DFT results

Calculations on Rh_Pt defect in a free-standing 1T-PtS2 monolayer with r²SCAN+rVV10 (remark: a lower bound, as the guest's own compounds aren't counted; not checked against measurements) yield a formation energy when neutral (Pt-rich, with Rh from fcc Rh) of 0.65 eV and a formation energy when neutral (S-rich, with Rh from fcc Rh) of -0.46 eV.
With DFT-r2SCAN, we obtain for an O atom (bonded to 2 In, 1 Ga and 1 Zn; 2.44 Å from the defect) at interstitial H (charge -1; as H on metal; nearest metals Zn at 1.6 Å, Zn at 1.7 Å, Ga at 2.7 Å, In at 2.9 Å and In at 3.3 Å) in amorphous InGaZnO4 (cooled at 3 K/ps) (remark: not checked against measurements; a learned potential made the glass; usually not the lowest form at this charge; without the cell's charged background, about 0.2 eV higher per unit of positive charge; with the core hole its sign may differ) an initial-state O 1s binding-energy shift (relative to its element's mean in the defect-free film) of 0.00 eV and an initial-state O 1s binding-energy shift (relative to the same atom without the defect) of -0.43 eV.
Calculations on an O atom (bonded to 3 In; 2.33 Å from the defect) at interstitial H (charge +1; as a hydroxyl; nearest metals In at 2.4 Å, Ga at 2.7 Å, In at 2.7 Å, In at 2.8 Å and In at 2.9 Å) in amorphous In-Ga oxide (In:Ga = 3:1) with HSE06 on r²SCAN geometries (remark: such values missed their lab check; a learned potential made the glass) yield a quadrupole coupling C_Q of ¹⁷O of 4.88 MHz.
Calculations on the (0001)/(111)-oriented Ru(hcp)/Rh(fcc) interface (bottom-to-top order, ≤0.3% strain, close-packed directions aligned) with DFT-PBEsol (remark: the same calculation in r2SCAN missed its lab check; an idealized interface) yield a work of adhesion (between the lower Ru and the upper Rh) of 5.50 J/m².
Calculations on rutile TiO2 with 1 Al for Ti and 1 interstitial H in 8 formula units (lowest arrangement found, (001) film at +2% biaxial strain, space group P1, the ideal rutile cell's axes a ≤ b, single domain at 0 K and fixed strain) with DFT-PBEsol (remark: the same calculation in r2SCAN+rVV10 missed its lab check; the cell is polar, so this may be a frozen ferroelectric's response; r2SCAN+rVV10 missed a lab check of how strain shifts anatase's soft mode; undoped rutile TiO2 comes out much too soft) yield a polarization induced by 1 MV/cm (normal to the film, in the softer sense) of 15.15 μC/cm² and an energy density stored at 1 MV/cm (normal to the film, in the softer sense) of 7.18 J/cm³.
With r²SCAN + transition-state theory with r²SCAN vibrations, we obtain for V_Zr-V_Al divacancy in Zr3Al [Pm-3m] (remark: this method missed its lab check on diffusion in compounds; a lower path may exist) a log10 of the defect's own diffusion coefficient in cm²/s at 300 °C of -18.0.
With DFT-HSE06, we obtain for Li in an interstitial position in fluorite CaF2 (remark: this charge state isn't settled) a distance from the Li atom to its nearest neighbour, F (charge +1) of 2.19 Å.
With transition-state theory on HSE06-D3(BJ)//r²SCAN+rVV10 (no better than guessing on published processes), we obtain for the initial uptake of tetrakis(dimethylamido)hafnium after the inhibitor butanethiol (100 Pa; a full layer wherever it stays) on Si0.5Ge0.5(100)-(2×1), with one H on each dimer atom versus amorphous HfO2 with 6.7 OH per nm² (10 Pa precursor partial pressure) (remark: r2SCAN+rVV10 missed its lab check on sticking probabilities; first steps on ideal surfaces, not a film's selectivity; one patch of a glass that a learned potential made; the limits are for a further step that takes 1 s or no time; this approach missed its lab check on selectivity; uptake on H-terminated SiGe may be too low; uptake on HfO2 may be too low) a lower limit of log10 of the uptake rate on H-terminated SiGe over that on HfO2 (150 °C) of -1.6, a lower limit of log10 of the uptake rate on H-terminated SiGe over that on HfO2 (250 °C) of -2.5, a lower limit of log10 of the uptake rate on H-terminated SiGe over that on HfO2 (350 °C) of -3.0, a upper limit of log10 of the uptake rate on H-terminated SiGe over that on HfO2 (150 °C) of 5, a upper limit of log10 of the uptake rate on H-terminated SiGe over that on HfO2 (250 °C) of 5 and a upper limit of log10 of the uptake rate on H-terminated SiGe over that on HfO2 (350 °C) of 4.9.
Calculations on an isolated Br⁰–Cd⁰ atom pair (vs. E_cm, classical scattering on the repulsive part of V(r), lowest state found) with scalar-relativistic ωB97M-V (remark: not checked against measurements) yield a momentum-transfer cross section (at 100 eV) of 4.74 Å², a momentum-transfer cross section (at 300 eV) of 3.03 Å², a momentum-transfer cross section (at 1000 eV) of 1.71 Å² and a momentum-transfer cross section (at 3000 eV) of 0.888 Å².
With ωB97M-V/SMD//B3LYP-D4, we obtain for the reaction of Br2 with InCl2(SbH2)(H2O) in water to give SbH2Br and InBrCl2(H2O) (un-ionized molecules at 1 M in pure water, without explicit solvation) (remark: checked against only a few measurements) a Gibbs energy of reaction at 25 °C of -216.4 kJ/mol and an electronic energy of reaction of -216.3 kJ/mol.
Calculations on hydrogen interstitial defect in a-In-Ga-O, In/Ga = 1/2 (180-atom cell, configuration 2) with HISS + transition-state theory with r²SCAN prefactors (remark: a learned potential made the glass; the activation energy is too high, to judge by measurements) yield a log10 of the defect's diffusivity in cm²/s (charge +1, at 100 °C) of -20.1, a log10 of the defect's diffusivity in cm²/s (charge +1, at 200 °C) of -16.0, a log10 of the defect's diffusivity in cm²/s (charge +1, at 300 °C) of -13.3 and a log10 of the defect's diffusivity in cm²/s (charge +1, at 400 °C) of -11.4.
With DFT-r2SCAN, we obtain for vacancy-assisted Al migration in IrO2 [P42/mnm] (on the Ir sublattice, in a pair with one Ir vacancy) (remark: not checked against measurements) a solute-vacancy binding energy (positive if they attract) of -0.02 eV.
With rev-vdW-DF2, we obtain for Ti(NH3)F on the mixed nitrogen/titanium-terminated TiN (100) surface a shortest bond from adsorbate Ti to surface N of 1.89 Å, a shortest bond from adsorbate Ti to surface Ti of 2.86 Å, a shortest bond from adsorbate F to surface Ti of 2.21 Å, a Ti-F bond length within the adsorbate of 1.89 Å, a Ti-N bond length within the adsorbate of 2.21 Å and a N-H bond length within the adsorbate of 1.03 Å.
Calculations on the elementary step CH2OH* + * → CH2* + OH* on Ru(0001) with harmonic transition-state theory on optB88-vdW//rev-vdW-DF2 (remark: the same calculation in rev-vdW-DF2 missed its lab check on barriers) yield a log10 of the forward rate constant in s⁻¹ (200 °C) of 8.7, a log10 of the forward rate constant in s⁻¹ (300 °C) of 9.5, a log10 of the forward rate constant in s⁻¹ (400 °C) of 10.1 and a log10 of the backward rate constant in s⁻¹ (300 °C, per site at unit coverages) of 0.6.
Calculations on an F atom (bonded to N; one of 3 alike) of intact adsorbed NF3 on clean Ir(111) (coverage = 0.98/nm2) with r²SCAN+rVV10 (remark: at best metastable, as a reacted form is lower) yield a bond length F-N of 1.40 Å and a height above the adsorbate-free surface's top heavy atom of 2.8 Å.
With ωB97M-V//r²SCAN+rVV10, we obtain for the reaction Hf(NMe2)4 → Hf(NMe2)3* + NMe2* (Hf(NMe2)4 = tetrakis(dimethylamido)hafnium) on clean a-HfO2 surface (surface cell area 1.19 nm²) (remark: not checked against measurements; one patch of a glass that a learned potential made; other bonds change too) a reaction energy (from the separated reactants to the adsorbed products, with the surface annealed) of -4.81 eV.
With transition-state theory on PBE0-D3(BJ), we obtain for the gas-phase reaction AlF3 + H2O → AlF2(OH) + HF (remark: not checked against measurements; the saddle lies below the separated products; the barrier from the reactants' complex may be much higher) a log10 of the rate per molecule in s⁻¹ under 100 Pa of the co-reactant (200 °C) of 2.4, a log10 of the rate per molecule in s⁻¹ under 100 Pa of the co-reactant (300 °C) of 2.6 and a log10 of the rate per molecule in s⁻¹ under 100 Pa of the co-reactant (400 °C) of 2.8.
Calculations on 9R Li [R-3m] with PBEsol + Boltzmann transport with electron-phonon scattering yield a phonon-limited resistivity at 295 K (along a) of 10.2 μΩ cm, a phonon-limited resistivity at 295 K (along c) of 9.72 μΩ cm, a phonon-limited resistivity at 295 K (from the conductivity's mean over directions) of 10.1 μΩ cm and an electron mean free path at 295 K, as ρλ over the phonon-limited resistivity of 9.55 nm.
With scalar-relativistic Hartree-Fock, we obtain for an isolated pair of neutral Y and Bi atoms (lowest electronic state found, relative to the separate atoms) (remark: not checked against measurements) an interaction energy (0.8 Å apart) of 756.2 eV, an interaction energy (0.9 Å apart) of 471.1 eV and an interaction energy (1 Å apart) of 303.9 eV.
With DFT-PBEsol, we obtain for polar orthorhombic (Pca21) HfO2 with 50% Zr on the cation sites, the dopants filling adjacent cation planes in turn, normal to the a axis (0 GPa, relaxed Hf16Zr16O64 supercell, single domain, 1-axis on the long axis, 3-axis on the polarization vector as defined from cubic fluorite) (remark: not checked against measurements) a piezoelectric constant d33 of -2.3 pm/V, a piezoelectric constant d31 of -2.4 pm/V, a piezoelectric constant d32 of -2.4 pm/V, a piezoelectric constant d15 of -2.7 pm/V, a piezoelectric constant d24 of 8.4 pm/V and a piezoelectric constant d33,f of a clamped film (along c) of -3.85 pm/V.
Calculations on one H2 molecule in a-SiO2 (single-cell bottleneck in a ring containing 6 silicon and 6 oxygen atoms, center-to-nearest-atom distance 2.3 Å in the pristine glass, closest approach 2.42 Å between H and O) with transition-state theory on r²SCAN+rVV10 (remark: not checked against measurements; a learned potential made the glass; uncertain by an order of magnitude or more) yield a log10 of the permeability in mol/(m s Pa) (that cell's, dilute gas, 25 °C) of -18.8, a log10 of the permeability in mol/(m s Pa) (that cell's, dilute gas, 200 °C) of -16.7, a log10 of the permeability in mol/(m s Pa) (that cell's, dilute gas, 400 °C) of -15.6 and a log10 of the permeability in mol/(m s Pa) (that cell's, dilute gas, 900 °C) of -14.4.
Calculations on an O atom (bonded to 2 In and 2 Ga; to 2 In and 1 Ga without the defect; 3.41 Å from the defect) at interstitial H (charge -1; as a hydroxyl; nearest metals In at 2.4 Å, In at 2.5 Å, Ga at 2.8 Å, In at 2.9 Å and In at 3.0 Å) in amorphous indium-gallium oxide (1:1 In:Ga) with DFT-r2SCAN (remark: such values missed their lab check; a learned potential made the glass; it may ionize in a larger cell; metals trap two of the electrons, and in HSE06 such forms are almost never as stable as charge +1; includes a lasting rearrangement of the glass) yield a quadrupole coupling C_Q of ¹⁷O of 1.69 MHz and a field-gradient asymmetry η of 0.53.
Calculations on an adlayer of atomic N on Mo(111) (1.2 nm² cell) with rev-vdW-DF2 (remark: the surface itself rearranges) yield a work function (8.3 per nm²) of 4.60 eV, a mean Bader charge per adsorbate (8.3 per nm²) of -1.27 e, a work function (11.6 per nm²) of 4.76 eV, a mean Bader charge per adsorbate (11.6 per nm²) of -1.25 e, a work function (14.1 per nm²) of 5.09 eV and a mean Bader charge per adsorbate (14.1 per nm²) of -1.23 e.
Calculations on the reaction C3H9OSi* + H* → C3H10OSi at a full inhibitor layer of (diethylamino)trimethylsilane (bound by SiMe3(NEt2) + H* → SiC3H9* + C4H11N; 2.7 per nm²) on amorphous Al2O3 with 7.2 OH/nm² (surface cell area 1.11 nm²) with transition-state theory on HSE06-D3(BJ)//r²SCAN+rVV10 (remark: r2SCAN+rVV10 missed its lab check on layers' densities and losses; one patch of a glass that a learned potential made; the slab has a lower form) yield a Arrhenius activation energy of the forward reaction (250 °C) of 0.39 eV, a log10 of the rate constant of the forward reaction in s⁻¹ (250 °C) of 9.3, a log10 of the reverse rate constant in s⁻¹ (250 °C) of 12.5, a Arrhenius activation energy of desorption of the gaseous product (250 °C) of 1.07 eV and a log10 of the rate constant of desorption of the gaseous product in s⁻¹ (250 °C) of 8.4.